crystal	system	theory	remark	result
adsorbate-free amorphous InGaZnO₄	etch step NF3(g) → F (on 2 Zn) + NF2 (on 1 O) (NF3 breaking its N-F bond), 1.16 nm² cell	r2SCAN+rVV10	one patch of a glass that a learned potential made; charges from the smooth valence density	total Bader charge of the gas-derived atoms at the transition state -0.11 e; Bader charge summed over all atoms from the incoming gas in the adsorbed-product configuration -0.61 e
bare InAs(110)	etch step CH2F2(g) → CH2F (on 1 As) + F (on 1 In) (CH2F2 breaking its C-F bond), 1.57 nm² cell	r2SCAN+rVV10	charges from the smooth valence density	total Bader charge of the gas-derived atoms at the transition state -0.28 e; Bader charge summed over all atoms from the incoming gas in the adsorbed-product configuration -0.92 e
bare GaN(10-10)	reaction AlMe3 → AlMe2* + Me* (dissociative adsorption), 0.99 nm² cell	r2SCAN+rVV10	charges from the smooth valence density	Σq_Bader over the gas-derived atoms, products adsorbed 0.34 e
amorphous Ta2O5 with 4.7 OH per nm²	etch step HF(g) → F (on 1 Ta) + H (on 1 OH) (HF splitting its H-F bond, starting over Ta and O), 1.27 nm² cell	r2SCAN+rVV10	one patch of a glass that a learned potential made; the surface is metastable, as it has a lower form; charges from the smooth valence density	total Bader charge of the gas-derived atoms at the transition state -0.06 e; Bader charge summed over all atoms from the incoming gas in the adsorbed-product configuration -0.02 e
bare GaSb(110) slab	etch step XeF2(g) → 2 F (each on 1 Ga) + Xe (near the surface, with no covalent bond to it) (XeF2 breaking its Xe-F bond), 1.58 nm² cell	r2SCAN+rVV10	charges from the smooth valence density	Bader charge summed over all atoms from the incoming gas in the adsorbed-product configuration -1.47 e